First-principles data

VPdAu (C2/c) by r²SCAN (remark: metallic, and in good metals electrons carry most of the heat) -> ratio of bulk modulus to shear modulus 2.53, P-wave velocity V$_P$ 4.34 km s⁻¹, shear wave velocity 2.21 km s⁻¹, average sound velocity 2.48 km s⁻¹, Debye temperature (Θ$_D$) 296 K, amorphous limit of the lattice thermal conductivity 0.79 W m⁻¹ K⁻¹